compound & space group & method & effective hole mass parallel to a [m₀] & b-axis hole mass m_h,b [m₀] \\
\hline
NaNi2CoF8 & Cmmm & r²SCAN+U & 12 & 20 \\